DFT results

formula, space group, system, functional, remark, "binding energy to the dislocation (positive if they attract, charge 0) [eV]", "binding energy to the dislocation (positive if they attract, charge +1) [eV]", "binding energy to the dislocation (positive if they attract, charge -1) [eV]"
cubic Si, Fd3̄m, "Ta on an interstitial site at the Shockley partial with a 90° angle between Burgers vector and dislocation line, Burgers vector 1/6⟨112⟩, line along ⟨110⟩, glide plane (111), core structure: glide set, with the double-period reconstruction, one defect per 15.4 Å of line", HSE06 on r2SCAN geometries, the same calculation in r2SCAN missed its lab check, 0.83, 0.78, 0.88